DFT results

LiCuClBr (space group Pm), 1 + 1 superlattice; GGA-PBEsol; static dielectric constant κ: 6
Li6O2BrCl (space group P4/mmm), 1/1 superlattice; GGA-PBEsol; static dielectric constant κ: 13